Computed values

| Crystal | Symmetry | Functional | Transport electron phonon coupling (carriers by spin, minority) |
|---|---|---|---|
| Co20Al3B6 | Fm-3m | DFT-PBEsol | 0.63 |